formula & case & method & remark & harmonic O-H stretch wavenumber [cm-1] & O-H bond length [Å] & Bader charge of H [e] \\
\hline
hydrogen interstitial defect in a-In-Hf-O, In/Hf = 5/1 & hydroxyl O bridging two In at 2.21 and 2.50 Å and one Hf at 2.26 Å, 1.75 Å between H and the next-closest O, defect in the +1 state & DFT (r2SCAN) & a learned potential made the glass; this method's wavenumbers just missed their lab check & 3128 & 0.995 & 0.62 \\
interstitial H in amorphous In-Ge oxide (In:Ge = 5:1) & charge +1, as a hydroxyl whose O is bonded to In at 2.24 Å, In at 2.26 Å, with the next O 1.92 Å from H & DFT (r2SCAN) & a learned potential made the glass; this method's wavenumbers just missed their lab check & 3479 & 0.978 & 0.58 \\
interstitial H in amorphous In-W oxide (In:W = 5:1) & charge -1, as a hydroxyl whose O is bonded to In at 2.15 Å, In at 2.23 Å, with the next O 1.85 Å from H & DFT (r2SCAN) & a learned potential made the glass; this method's wavenumbers just missed their lab check & 3498 & 0.976 & 0.58 \\
hydrogen interstitial (H_i) in a-In-Si-Zn-O with In:Si:Zn = 3:1:2 & charge -1, H bonded to an O whose In neighbours lie at 2.17, 2.19, 2.28 Å, next O at 1.5 Å from the H & DFT (r2SCAN) & a learned potential made the glass; this method's wavenumbers just missed their lab check & 2662 & 1.018 & 0.63 \\